Simulation summary

r²SCAN run on EuAgAs (P63/mmc) finished: Re(ε) at 633 nm = 16, imaginary permittivity ε″ at 633 nm = 6.3
r²SCAN run on Li6AuCd5 (Immm) finished: Re(ε) at 633 nm = -21, imaginary permittivity ε″ at 633 nm = 13